First-principles data

Q: What does PBEsol against the same mixture give for orthorhombic KNb₃O₈ in Cmcm (compare: mixture)?
A: The PBEsol energy relative to the mixture of competing phases is 5 meV atom⁻¹.